1. MgAc2NiO6 [#225], oxygen-site nitrogen (N_O), 1 in 24: revTPSS total magnetization of the cell 1 μ_B, maximum spin magnetic moment on a single atom 0.501 μ_B
2. Ga3PAs2 [P3m1], Te substituting for P (site 2 of 2), 25% Te: GAM (remark: doubtful) total magnetization of the cell 0.131 μ_B, maximum spin magnetic moment on a single atom 0.020 μ_B
3. SrRu2O6 [#162], oxygen-site silicon (Si_O), 5.56% Si: GGA-PBEsol (remark: doubtful: the moment doesn't fit the electron count, so bands are partly filled on this k-mesh) total magnetization of the cell 3.852 μ_B, maximum spin magnetic moment on a single atom 0.555 μ_B
4. half-Heusler NbIrGe, neutral germanium on the niobium site (Ge_Nb), 24-atom cell: mBJ (remark: doubtful: the moment doesn't fit the electron count, so bands are partly filled on this k-mesh) total magnetization of the cell 0.882 μ_B, maximum spin magnetic moment on a single atom 0.058 μ_B
5. CsGdS2 [#194], neutral missing gadolinium atom (V_Gd), 32-atom cell: GGA-PBEsol (remark: doubtful: the run may have ended in a false, metastable or unconverged electronic or spin state) total magnetization of the cell 49.75 μ_B
6. trigonal LN, niobium-site calcium (Ca_Nb), 1 in 8: GGA-PBEsol total magnetization of the cell 3 μ_B, maximum spin magnetic moment on a single atom 0.472 μ_B
7. gallium(II) selenide (GaSe), selenium-site arsenic (As_Se) in a sheet, 1 in 18: r2SCAN meta-GGA total magnetization of the cell 1 μ_B, maximum spin magnetic moment on a single atom 0.243 μ_B
8. MgCuVO4 [#63], oxygen-site phosphorus (P_O) (4-fold site), 1 in 16: WC (remark: doubtful: the moment doesn't fit the electron count, so bands are partly filled on this k-mesh) total magnetization of the cell 0.509 μ_B, maximum spin magnetic moment on a single atom 0.118 μ_B
9. Cd2HgSe3 [#146], neutral missing cadmium atom (V_Cd) (site 2 of 2), 24-atom cell: r2SCAN meta-GGA (remark: doubtful: the moment doesn't fit the electron count, so bands are partly filled on this k-mesh) total magnetization of the cell 1.269 μ_B, maximum spin magnetic moment on a single atom 0.172 μ_B
10. Cd2STe [Cm], neutral Cd vacancy (site 2 of 4), 32-atom cell: DFT-LDA total magnetization of the cell 0.028 μ_B, maximum spin magnetic moment on a single atom 0.003 μ_B
11. Ca4IrO6 [#167], oxygen-site silicon (Si_O), 1 in 24: r2SCAN meta-GGA total magnetization of the cell 2 μ_B, maximum spin magnetic moment on a single atom 0.425 μ_B
12. NaLaTi2O6 [Pmn21], neutral O vacancy (site 2 of 4), 40-atom cell: GGA-PBEsol (remark: doubtful: the moment doesn't fit the electron count, so bands are partly filled on this k-mesh) total magnetization of the cell 1.482 μ_B, maximum spin magnetic moment on a single atom 0.101 μ_B
13. trimanganese dinitride (Mn3N2) [#139], nitrogen-site fluorine (F_N), 1 in 16: HSE03 total magnetization of the cell 0.413 μ_B, maximum spin magnetic moment on a single atom 3.680 μ_B
14. sphalerite (zinc(II) sulfide), zinc-site rhodium (Rh_Zn), 12.5% Rh: DFT-LDA (remark: doubtful) total magnetization of the cell 0.444 μ_B, maximum spin magnetic moment on a single atom 0.237 μ_B
15. thortveitite (scandium pyrosilicate), scandium-site tellurium (Te_Sc), 1 in 8: rev-vdW-DF2 total magnetization of the cell 0.999 μ_B, maximum spin magnetic moment on a single atom 0.448 μ_B
16. hafnium germanate (HfGeO4) [#88], germanium-site vanadium, 1 in 4: N12 total magnetization of the cell 1 μ_B, maximum spin magnetic moment on a single atom 0.896 μ_B